Simulation summary

PBEsol on HSE06 geometries gives the Au-H pair (Au_Si–H_i) in diamond cubic elemental silicon (Fd-3m, cubic) (charge 0, spin 1, about Cs symmetry, nucleus: Si with 1 H at 1.69 Å, 3 Si at 2.33 to 2.35 Å and 1 Au at 2.55 Å, 2.55 Å from the atom with the most spin) (remark: the ground state is unsure; the isotropic part lacks core polarization) a Si-29 contact hyperfine constant of -5.25 MHz and an axial component b of the ²⁹Si hyperfine tensor (A∥ = a + 2b) of -4.90 MHz.
PBEsol on HSE06 geometries predicts that the Ni interstitial in 4H-carborundum (4H polytype, charge +1, spin 1/2, about Cs symmetry, nucleus: Si with 4 C at 1.85 to 1.89 Å, 3.74 Å from the atom with the most spin) (remark: the isotropic part lacks core polarization) has a Si-29 contact hyperfine constant of 6.49 MHz and an axial component b of the ²⁹Si hyperfine tensor (A∥ = a + 2b) of -0.02 MHz.